DFT results

Formula & Space group & measured & Functional & Shear modulus [GPa] & E [GPa] & Poisson ratio & Volumetric mass density [g/cm^3] & Inverse volume compressibility [GPa] & Universal anisotropy \\
\hline
Bi3Te4O10Cl5 & C2/m & - & r²SCAN+rVV10 & 21.6 & 56.5 & 0.31 & 6.03 & 48.3 & 2.4 \\
CuInS2 & Pna21 & CuInS2 (chalcopyrite, I-42d): density = 4.74 g/cm³ (298 K), bulk modulus = 71.1 GPa & r2SCAN & 27.1 & 72.4 & 0.33 & 4.74 & 72.7 & 0.28 \\
Sc6AuSb2 & P-62m & - & r2SCAN & 42.1 & 107 & 0.27 & 5.70 & 78.1 & 0.24 \\
ScAuAl2 & Cmcm & - & r2SCAN & 61.1 & 155 & 0.27 & 6.90 & 112 & 0.55 \\
Nb2MnRu & P4/mmm & - & r2SCAN & 86.9 & 233 & 0.34 & 9.48 & 243 & 0.17 \\
ScMn2 & Cmcm & - & r2SCAN & 60.1 & 139 & 0.15 & 5.12 & 66.0 & 0.09 \\
Ca2YS3 & Immm & - & r2SCAN & 50.2 & 123 & 0.22 & 3.31 & 73.3 & 0.58 \\
Nd2O2S & P-3m1 & density = 6.22 g/cm³ & r2SCAN & 60.1 & 154 & 0.28 & 6.27 & 115 & 0.09 \\
HfCu2Zn4 & I4/mmm & - & r2SCAN & 54.5 & 143 & 0.31 & 9.55 & 128 & 0.40 \\
C11H14N2OS & P-1 & - & r²SCAN+rVV10 & 5.6 & 14.4 & 0.29 & 1.41 & 10.9 & 3.4 \\
MgNi6Al5 & Immm & - & r2SCAN & 75.5 & 196 & 0.30 & 5.89 & 160 & 2.0 \\
FeRuIr2 & P4/mmm & - & r2SCAN & 182 & 453 & 0.24 & 16.6 & 294 & 0.25 \\
Ba5Mg4Au4 & I4/m & - & r2SCAN & 10.8 & 29.1 & 0.35 & 6.52 & 32.3 & 0.17 \\
Mn2O3Br & Pnma & - & r²SCAN+U & 46.4 & 120 & 0.29 & 4.80 & 94.7 & 0.99 \\
YZrNi4Ga2 & P-6m2 & - & r2SCAN & 53.0 & 140 & 0.32 & 7.55 & 129 & 0.12 \\
CsCaYBr6 & P-31c & - & r²SCAN+rVV10 & 4.0 & 10.8 & 0.33 & 3.39 & 6.8 & 6.1 \\
Y4GaAsS2 & P2/m & - & r2SCAN & 49.5 & 122 & 0.24 & 5.03 & 77.5 & 0.73 \\
V2Pd6Au & C2/m & - & r2SCAN & 68.4 & 181 & 0.33 & 11.6 & 173 & 1.1 \\
Mg3PtGa3Si2 & P-62m & - & r2SCAN & 44.6 & 115 & 0.29 & 5.76 & 90.2 & 0.00 \\
FeGeO & Amm2 & - & r2SCAN & 36.7 & 97.3 & 0.33 & 6.09 & 92.8 & 0.59 \\
SnF3 & C2/c & - & r2SCAN & 14.8 & 32.9 & 0.11 & 4.64 & 13.1 & 5.5 \\
Zr2Cu2GeSiAs2 & P-4m2 & - & r2SCAN & 79.5 & 198 & 0.24 & 7.09 & 128 & 0.18 \\
weberite-type La3TaO7 & Cmcm & - & r2SCAN & 72.3 & 183 & 0.27 & 7.14 & 125 & 0.32 \\
ZrNiRhZn & I-4m2 & - & r2SCAN & 59.2 & 160 & 0.35 & 9.01 & 173 & 1.3 \\